First-principles data

We ran rev-vdW-DF2 on subsurface interstitial S under the Ta(110) surface (1.6 S atoms/nm², most stable site 2.15 to 4.3 Å deep) and found that its ν_min(S) (lowest of 3 modes, fixed host) is 374 1/cm, its middle of the three vibrational frequencies of S (host atoms fixed) is 379 1/cm and its highest of the three vibrational frequencies of S (host atoms fixed) is 547 1/cm.
We ran HSE06 ΔSCF on r2SCAN+rVV10 geometries on an N atom (in C12H29N3Ta; bonded to 2 C and Ta; one of 2 alike) of the adsorbed product of the step O-H* + Ta(NtBu)(NEt2)3 → O-Ta(NtBu)(NEt2)2* + HNEt2 on HfO2 (amorphous, 6.7 surface OH per nm²) (adsorbate coverage of 0.84 per nm²) (remark: its lab check passed, but had no case like this; one small patch, and a learned potential made the glass; the product may have lower forms) and found that its BE(N 1s) relative to E_vac of the surface prior to adsorption (single-line experimental calibration) is 401.84 eV.
We ran r2SCAN+rVV10 on a surface Ti atom (bonded to 5 O, and to F of the adsorbate; 0.8 Å below the adsorbate-free surface's top heavy atom) beside intact adsorbed HF on clean anatase TiO2(101) surface (adsorbate coverage of 0.86 per nm²) and found that its d_min(Ti–O) is 1.82 Å, its longest Ti–O bond length is 2.05 Å and its Ti–F(ads) bond length is 2.38 Å.
When the reaction Pt(CH3)3(Cp)* → Pt(CH2)(CH3)2(Cp)* + H* on Si-terminated PtSi(011) (axes b < a < c) precovered with 17.7 Pt per nm² (1.58 nm² surface supercell) is calculated with r2SCAN+rVV10//rev-vdW-DF2 (remark: the same calculation in rev-vdW-DF2 missed its lab check on clean surfaces' barriers; the barrier may be far too high, as the path may not begin at the reactant's lowest pose; it binds differently on the clean surface), the TS energy shift, covered minus clean surface, gas-referenced is -1.62 eV.
When the dissociation of adsorbed Ni(CH2CHCH2)2 into adsorbed Ni(CH2CHCH2)(CH2CHCH) and H on CH2CHCH2-precovered Al/Ni-terminated NiAl(110) (2.1 CH2CHCH2/nm²) (0.94 nm² surface supercell) is calculated with harmonic transition-state theory on optB88-vdW//rev-vdW-DF2 (remark: the same calculation in rev-vdW-DF2 missed its lab check on clean surfaces' barriers; any barrier to entering the layer is left out; may be too fast, as any rise to the separated fragments isn't counted), the log10(reaction probability per collision from the gas) at 300 °C, site blocking by the layer ignored is -1.5.
We ran optB88-vdW//rev-vdW-DF2 on the surface step chd* → cyclo[CH2CHCHCHCHCH]* + H* on the Ru(0001) surface carrying 2.0 preadsorbed CH2CHCHCH2 per nm² (1.02 nm² cell, chd: 1,3-cyclohexadiene) (remark: the same calculation in rev-vdW-DF2 missed its lab check on clean surfaces' barriers; the barrier may be too high, as the path starts above the reactants' lowest state) and found that its activation barrier relative to the adsorbed reactant is 0.40 eV and its TS energy shift, covered minus clean surface, gas-referenced is 0.67 eV.
We ran RPBE//rev-vdW-DF2 on the reaction SiH3N(CH3)2* → N(CH3)2* + SiH3* on Ru/Si-terminated CsCl-type RuSi(110) precovered with 16.5 Ru per nm² (0.97 nm² cell) (remark: the program warned about an electronic state; the path may rise further; only an estimate, as no saddle converged; a reactant or product has no intact minimum; further bonds break past the saddle) and found that its transition-state energy relative to the gas-phase reactant is 0.24 eV.
When a F–Fe defect pair (F_O–Fe_Ga) in beta-gallium(III) oxide [C2/m, #12] (lowest-energy structure taken separately for each charge) is calculated with r2SCAN (remark: the supercell may bias an open shell's anisotropy; not checked against measurements), the P_min (q = 0), lowest principal value of the elastic dipole tensor Pij (P > 0 for expansion) is 4.5 eV, the intermediate eigenvalue of the elastic dipole tensor in charge state 0 (positive for lattice expansion) is 5.3 eV and the P1 in the 0 charge state (elastic dipole principal values ordered P1 ≥ P2 ≥ P3, positive for dilatation of the crystal) is 8.2 eV.